First-principles data

## Cs4MnCl6 [P4/mnc], (100) surface, another cut
r2SCAN+U+rVV10 results
remark: perhaps lowered by a distortion
surface energy per unit area: 0.2 J/m²

## Fe3Co2Be [P4/mmm], (102) slab
r2SCAN meta-GGA results
surface energy per unit area: 2.7 J/m²

## Rb2AuBi [Cmcm], (310) slab
r2SCAN meta-GGA results
surface energy per unit area: 0.2 J/m²

## FeSi [C2/m], (20-1) slab
r2SCAN meta-GGA results
surface energy per unit area: 1.9 J/m²

## Sm3S4 [I-43d], (111) slab
r2SCAN meta-GGA results
surface energy per unit area: 0.7 J/m²

## HfNbMn3Fe [P63mc], (21-30) slab
r2SCAN meta-GGA results
surface energy per unit area: 2.4 J/m²

## ScIr3B [Pm-3m], (110) slab
r2SCAN meta-GGA results
surface energy per unit area: 2.3 J/m²

## antiperovskite Fe4N, (100) slab
r2SCAN meta-GGA results
surface energy per unit area: 1.9 J/m²

## Nd2TiVO6 [P21/c], (11-3) slab
r2SCAN meta-GGA results
surface energy per unit area: 1.4 J/m²

## LaSbS [P21/m], (001) slab
r2SCAN+rVV10 results
surface energy per unit area: 0.8 J/m²

## Ti4Fe2Pd3Sn4 [P42/nmc], (001) slab
r2SCAN meta-GGA results
surface energy per unit area: 1.4 J/m²

## Zr3NbFe8 [P-4m2], (112) surface
r2SCAN+rVV10 results
surface energy per unit area: 2.8 J/m²